{"formula": "amorphous indium-gallium oxide (1:1 In:Ga)", "case": "O atom (bonded to 3 In and 1 Ga; 3.30 Å from the defect) at an O vacancy (charge 0; the missing O was bonded to 1 In and 2 Ga; nearest metals Ga at 1.5 Å, In at 1.6 Å, Ga at 2.6 Å, Ga at 3.3 Å and In at 3.4 Å)", "xc": "LAK on r2SCAN geometries", "remark": "such values missed their lab check; a learned potential made the glass", "¹⁷O quadrupolar coupling constant C_Q [MHz]": -3.20}
{"formula": "the second transition state in the aqueous cleavage of the Si-N bond of Si(OH)3-NHSi(OH)3 (a cluster model of silicon nitride) by H3PO4 with H3O⁺", "case": "3 further explicit waters, etchant at 1 mol/L, its parts already together, associative path; at this point: Si-N breaks", "xc": "ωB97M-V/SMD//B3LYP-D4", "Si-N Wiberg bond order (bond to the leaving group)": 0.19, "IAO net charge q(Si) of the central atom [e]": 1.90, "IAO atomic charge on the departing N atom [e]": -1.01}
{"formula": "the first transition state in the aqueous cleavage of the Si-O bond of Si(CH=CH2)(CH3)2-OSiH3 (a cluster model of a silylated oxide or low-k film) by F⁻", "case": "3 further explicit waters, etchant at 1 mol/L, associative path; at this point: Si-F forms", "xc": "ωB97M-V/SMD//B3LYP-D4", "Si-O Wiberg bond order (bond to the leaving group)": 0.57, "IAO net charge q(Si) of the central atom [e]": 1.51, "IAO atomic charge on the departing O atom [e]": -1.01, "bond order (Wiberg) of the nascent Si–F bond": 0.15}
{"formula": "otherwise uncovered (10-10) surface of GaN", "case": "reaction GeH4(g) + NH2* → NH(GeH3)* + H2(g) (exchange with a surface group; the two bonds swap partners) at a surface Ga atom, H on an adjacent N, 1.32 nm² surface cell", "xc": "r2SCAN+rVV10", "Ge-N bond length of the newly formed bond in the product [Å]": 1.80}
{"formula": "gallium monoarsenide", "case": "Ga-on-As antisite paired with a H interstitial defect, total magnetic moment 1 μB for q = 0 and 0 μB for q = -1", "xc": "HSE", "remark": "such values missed their lab check", "reorganisation energy λ for q = 0, starting at the q = -1 equilibrium geometry [eV]": 0.19, "Huang–Rhys factor in charge state 0, starting from the geometry of charge state -1": 12, "ħω_eff, charge state q = 0, along the 0/-1 configuration coordinate [meV]": 16, "reorganisation energy λ for q = -1, starting at the q = 0 equilibrium geometry [eV]": 0.26, "Huang–Rhys factor in charge state -1, starting from the geometry of charge state 0": 13, "ħω_eff, charge state q = -1, along the 0/-1 configuration coordinate [meV]": 20}
{"formula": "rutile germanium(IV) oxide", "case": "Ru incorporated on the Ge sublattice, charge +1, spin 3/2, about D2h symmetry, nucleus: O with 3 Ge at 1.87 to 1.92 Å, 4.41 Å from the atom with the most spin, mean of 8 alike", "xc": "HSE", "¹⁷O principal hyperfine coupling constant (smallest in magnitude) [MHz]": 0.02, "¹⁷O principal hyperfine coupling constant (middle by magnitude) [MHz]": -0.04, "¹⁷O principal hyperfine coupling constant (largest in magnitude) [MHz]": -0.85, "core-polarisation term of the isotropic ¹⁷O HFCC [MHz]": 0.14}
{"formula": "amorphous In-Zn oxide (In:Zn = 2:1)", "case": "O atom (bonded to 1 In and 3 Zn; 2.95 Å from the defect) at interstitial H (charge +1; as a hydroxyl; nearest metals Zn at 2.4 Å, In at 2.6 Å, In at 2.7 Å, In at 2.7 Å and Zn at 3.0 Å)", "xc": "r²SCAN", "remark": "such values missed their lab check; a learned potential made the glass; includes a lasting rearrangement of the glass", "¹⁷O quadrupolar coupling constant C_Q [MHz]": -2.20, "EFG asymmetry parameter η": 0.47}
{"formula": "NO adsorbate on the (110) face of fluorinated rutile SnO2, 4.7 terminal F/nm² and 4.7 bridging F/nm²", "case": "non-dissociative adsorption, θ = 0.78 nm⁻²", "xc": "r2SCAN+rVV10", "remark": "not checked against measurements; the gap nearly closes, so it's sensitive to the cell and method; depends on the slab's thickness", "adsorption energy, defined as E(adsorbate/surface) − E(surface) − E(free adsorbate) [eV]": -0.64}
{"formula": "bare α-Al2O3(1-102)", "case": "ordered monolayer of the amine C18H39N (R-NH2 → RNH2*, R = octadecyl), 2.74 molecules per nm², 2 per cell", "xc": "rev-vdW-DF2", "total number of gauche linkages in the tails [per cell]": 0, "average number of bonds formed with the substrate [per molecule]": 1, "mean molecule–substrate nitrogen–aluminum bond distance [Å]": 2.01}
{"formula": "SiO2 on the polar faces of 4H-SiC", "case": "added Sb atom (bonded to 3 O at 1.94 to 2.01 Å; 4.8 Å into the amorphous SiO2 from the interface at the Si face (0001) of 4H-SiC) at a Si dangling bond (backed by three O) with Sb in place of the Si (charge 0; 4.8 Å into the amorphous SiO2 from the interface at the Si face (0001) of 4H-SiC) in a stack", "xc": "r2SCAN ΔSCF on HSE06 geometries", "remark": "atoms' shifts narrowly missed their lab check; one small model of the interface", "difference of the Sb 3d binding energy from that of gaseous SbH3 (the solid's counted from the valence band maximum of 4H-SiC, and the gas's from the vacuum level) [eV]": -6.11}
{"formula": "nickel monoaluminide", "sg": "#221", "case": "Y incorporated on the Al sublattice", "xc": "r²SCAN", "Bader charge on Y [e]": 1.43, "local magnetic moment on Y [μB]": 0, "V_rel [Å³]": 14.9, "nearest Y–Ni separation [Å]": 2.62, "nearest Y–Al separation [Å]": 2.94}
{"formula": "free-standing (111) slab of polar orthorhombic (Pca21) Hf0.5Zr0.5O2 with 5 cation layers", "case": "P along c, Hf and Zr ordered on alternate planes, F⁻ adsorption on the positive side and F-for-O substitution on the negative side, 2 of each per 45 Å²", "xc": "LDA on r2SCAN+rVV10 geometries", "remark": "not checked against measurements; includes the effect of the field from its faces' net charge", "surface excess energy per unit area, averaged over the top and bottom surfaces and referenced to the crystal and free HF and H2O at 0 K [J/m2]": 0.497, "E − E_ref (ref.: bulk monoclinic P21/c with isolated HF and H2O at 0 K) [meV per cation]": 184.0}
{"formula": "a single In adatom at a B step (with a triangular microfacet) of Pd(111)", "xc": "r2SCAN+rVV10", "remark": "the slab's magnetism may be an artefact", "step-foot site energy referenced to the terrace [eV]": -0.777}
{"formula": "tetragonal (P42/nmc) ZrO2 with Al on 6.25% of the cation sites, Si on 3.12% of the cation sites and compensating vacancies on 1.56% of the O sites", "case": "stress-free, one quasi-random Zr29Al2SiO63 cell", "xc": "r²SCAN", "remark": "the same calculation in r2SCAN+rVV10 missed its lab check; the polar phase is strongly distorted", "relative energy with respect to the ferroelectric Pca2_1 phase [meV per formula unit]": -33.8}
{"formula": "HF2⁻-induced Al–O cleavage of the anionic aluminum silicate cluster model [Al(OH)3-OSi(OH)3]⁻ in water", "case": "explicit solvation by 3 extra H2O, etchant conc. 1 M, alternate mechanism to the lowest found, via initial addition of the new ligand to the metal", "xc": "PBE0-D3(BJ)/SMD//B3LYP-D4", "remark": "this method missed its lab check; continuum solvation is poor at so high a charge; the metal has fewer neighbors than in many solids, so may react far more easily than its film; the metal may hold too few waters; ωB97M-V's barriers on metals are below measured ones; forms with a further bridge, which can be much lower, were left out", "ΔG‡(25 °C, largest rise from reactants or any earlier minimum) [kJ mol⁻¹]": 47.0}
{"formula": "amorphous indium-gallium oxide (1:5 In:Ga)", "case": "12 In atoms, defect-free, melt-quenched sample 7", "xc": "LAK on r2SCAN geometries", "remark": "such values missed their lab check, which had only other elements; a learned potential made the glass", "site-averaged absolute value of C_Q for ¹¹⁵In (all In sites) [MHz]": 206, "mean abs(C_Q) of ¹¹⁵In (4 sites, In–O CN = 5) [MHz]": 196, "mean abs(C_Q) of ¹¹⁵In (6 sites, In–O CN = 6) [MHz]": 178}